First-principles data

Formula	Space group	Case	Method	Remark	Result
fluorite-type PtAl2	Fm-3m	Li substituting for Pt, 1 in 16	MS0	doubtful	substitution energy E_sub 3.62 eV
MnNiSn	F-43m, no. 216	(110) face, 4.1 Å film	LDA	-	magnetic moment per atom 1.43 μB per atom
TiMoSi4	C2/m	-	PBEsol+DMFT	-	largest persistent d-electron local moment in the paramagnet 0.140 Bohr magnetons; max. d-shell μ_inst 1.712 Bohr magnetons; mass enhancement factor 1.105
La2MnReIn10	I4/mmm, no. 139	-	PBEsol	-	magnetic moment per atom 0.22 μB per atom
Pb2SnSSe2	Imm2, no. 44	(100) face, 8.5 Å film	PBEsol	-	calculated electronic band gap 0.80 eV
Ba2BiTaO6	R-3	Sn substituting for Ta, 1 in 4	SCAN+rVV10	-	maximum site-projected spin moment 0.065 Bohr magnetons
Nb2Mo	I4/mmm	(100) surface, 8.0 Å film	SG4	-	electronic density of states near the Fermi level (within about 0.2 eV) 1.041 states/eV per atom
BaIr2BAs	I4mm, no. 107	-	r2SCAN+SOC	doubtful: it includes the strain energy of another functional's geometry	ΔEf -0.66 eV/atom
NbZn7Se8	P-4m2, no. 115	far pair	PBEsol	doubtful: the moment doesn't fit the electron count, so bands are partly filled on this k-mesh	net magnetic moment of the simulation cell (spin only) 5.857 Bohr magnetons; maximum site-projected spin moment 1.636 Bohr magnetons
Zr7SnNb2C4N6	Cm, no. 8	far pair	HSE06	doubtful: it includes the strain energy of another functional's geometry	energy of the pair relative to the two isolated defects 0.018 eV
CdZnSeTe	I212121	Sb substituting for Zn, 1 in 8	HSE06	-	calculated maximum bandgap in the neighbourhood of the Fermi energy 1.223 eV; calculated E_LUMO − E_HOMO 0.000 eV
HgIn4P4S	R3m	Sb substituting for S, 1 in 4	r2SCAN+D3(BJ)-ATM	doubtful: the moment doesn't fit the electron count, so bands are partly filled on this k-mesh	net magnetic moment of the simulation cell (spin only) 0.778 Bohr magnetons; maximum site-projected spin moment 0.213 Bohr magnetons
CsRb4I5	R-3m, no. 166	(11-20) face, 7.8 Å film	r²SCAN	-	calculated direct gap Eg,dir 3.923 eV
WMo2Se3Te3	Cm, no. 8	-	r2SCAN+D3(BJ)	-	ΔEf -0.45 eV/atom
Ba2Mg5Ag5	Pmmm, no. 47	-	LAK	-	electronic density of states near the Fermi level (within about 0.4 eV) 0.515 states/eV per atom
Hf2TiCrC4	C2/m, no. 12	(010) face, 7.8 Å film	r²SCAN	doubtful	electron work function 3.60 eV
Ba2MgAu	R3m, no. 160	(11-20) face, 4.7 Å film	r²SCAN	-	mean nearest-neighbor separation 2.957 angstrom; extent of the slab's atomic coordinates along the surface normal 3.433 angstrom; minimum interatomic distance 2.689 angstrom
orthorhombic Ca3Mn2O7	Cmc2_1, no. 36	Al_Mn defect, 12.5% Al	r2SCAN+rVV10	not the ground state	net magnetic moment of the simulation cell (spin only) 20 Bohr magnetons; maximum site-projected spin moment 2.566 Bohr magnetons
Ni5Ga2Si	I4/mmm, no. 139	-	HISS	-	electronic density of states near the Fermi level (within about 0.2 eV) 0.292 states/eV per atom
NbSe2I2	C2/m, no. 12	-	rev-vdW-DF2	-	volume 30.2 Å^3/atom
rutile WO2	-	(101) face, 4.7 Å film	r²SCAN	-	mean nearest-neighbor separation 1.895 angstrom; extent of the slab's atomic coordinates along the surface normal 3.647 angstrom; minimum interatomic distance 1.863 angstrom
Mg4RuRhIrAu	P2/m, no. 10	-	HSE06	-	electronic density of states near the Fermi level (within about 0.4 eV) 0.360 states/eV per atom
Ta5W	Cmmm	neutral Ta vacancy (next to 12 Ta and 2 W), 24-atom cell, Ta-rich	TM	doubtful: it includes the strain energy of another functional's geometry	formation enthalpy 3.96 eV
Cs2Sn2O3	R-3m, no. 166	V_Sn× defect, 28-atom cell, from the pure elements	rMS-RPBEl	doubtful: it includes the strain energy of another functional's geometry	formation enthalpy 3.53 eV
PdCo2RhO6	R3, no. 146	-	PBEsol	doubtful	volume 9.5 Å^3/atom
Co3Ni5	Cmmm, no. 65	-	PET-OMat-S (machine-learned potential)	-	compression modulus 190 GPa
SrCuIn3	I4mm, no. 107	(100) face, 4.5 Å film	HSE06	-	electron work function 3.43 eV
Ag4TeSe5	I4/m, no. 87	-	r²SCAN	-	volume 21.8 Å^3/atom
MgCd2STeSe	C2/c, no. 15	-	LDA	doubtful: the cell and its end members may not have kept one structure	mixing energy relative to MgCd2SSe2 and MgCd2STe2 in the Immm structure 10.08 meV/atom
ScNiAl4	P2_1/m, no. 11	(110) face, 7.6 Å film	PBEsol	-	electronic density of states near the Fermi level (within about 0.2 eV) 0.586 states/eV per atom
AgAl2Cu2	P4/m, no. 83	-	PET-MAD-S 1.6 (machine-learned potential)	-	volume 13.8 Å^3/atom
ZrNbCN	Pmm2	neutral Zr vacancy (next to 4 C and 2 N), 32-atom cell	MS1	-	electronic density of states near the Fermi level (within about 0.4 eV) 0.290 states/eV per atom